Calculated properties

orthorhombic NiRu₃Al₄ in #47 by DFT-r2SCAN -> resistivity at 300 K (a) 11 μΩ cm, resistivity at 300 K (b) 7.7 μΩ cm, resistivity at 300 K (c) 10 μΩ cm
orthorhombic Al₅Ge in #65 by DFT-r2SCAN -> resistivity at 300 K (a) 5.7 μΩ cm, resistivity at 300 K (b) 6.4 μΩ cm, resistivity at 300 K (c) 5.7 μΩ cm
orthorhombic Y₂NiCu in #38 by DFT-r2SCAN -> resistivity at 300 K (a) 18 μΩ cm, resistivity at 300 K (b) 22 μΩ cm, resistivity at 300 K (c) 42 μΩ cm
rhombohedral Ni₃Sn₄ in #166 by PBEsol + spin-orbit coupling -> resistivity at 300 K (a) 5.6 μΩ cm, resistivity at 300 K (c) 15 μΩ cm; vs observed: Ni3Sn4 (C2/m): resistivity 28.5 μΩ cm (293 K)